Calculations on MgGeAs2 (I-42d, tetragonal) (P = 4.5 GPa) with Hartree-Fock yield a calculated bandgap energy of 6.97 eV. Calculations on TaSi (I4_1md, tetragonal) with HSE06 yield a V/N of 16.8 A^3/atom. With PET-OMat-S (machine-learned potential), we obtain for TiSi2 (P6_422, hexagonal) a min. optical phonon freq. at Γ (imag. as negative) of 118.4 1/cm. Calculations on MgTiIrRh (F-43m) with SevenNet-l3i5 (machine-learned potential) yield a min. optical phonon freq. at Γ (imag. as negative) of 24.58 1/cm. With PBEsol, we obtain for Cu2InGaTe4 (I-4, tetragonal) (P = 8 GPa) a min. optical phonon freq. at Γ (imag. as negative) of 30.93 1/cm. With PBEsol, we obtain for Sr4Ir2Pt2C3N (Fmmm, orthorhombic) an average DOS within approximately ±0.4 eV of the Fermi level of 0.365 states/eV per atom. With PBEsol, we obtain for Cs2MgGeCl6 (Fm-3m) a bulk modulus B of 33 GPa. Calculations on MoIrPt (I4mm, tetragonal) with LDA yield an enthalpy of formation of -0.29 eV per atom.